DFT results

Q: What does r2SCAN meta-GGA give for ScHfBi (P4/nmm)?
A: The volume per atom is 24 A^3/atom.